Simulation summary

compound	space group	functional	remark	net spin moment [μB/atom]
K3Ni2F10	Pmmm	r²SCAN+U	the magnetic order is undecided	0.07
SrPtSi	P213, #198	r2SCAN meta-GGA	-	0.00
B2 CoGa	Pm-3m	r²SCAN+rVV10	-	0.00
MnRuF6	R-3, #148	r2SCAN meta-GGA	-	0.38
Na2PdHg	F-43m, #216	r2SCAN meta-GGA	-	0.00
V3SiO6	P-1, #2	r²SCAN+U	-	0.00
LuCo2P2	I4/mmm, #139	r2SCAN meta-GGA	-	0.00
Ta4W3C4	I4/mmm, #139	GGA-PBE	-	0.00
K3Ag3Sb2	R-3m	r²SCAN+rVV10	-	0.00
AlSiCN	P3m1, #156	r²SCANh	-	0.00
BaSrBi2O6	R3, #146	r2SCAN meta-GGA	-	0.00
YCuP2	P4/nmm, #129	GGA-PBE	-	0.00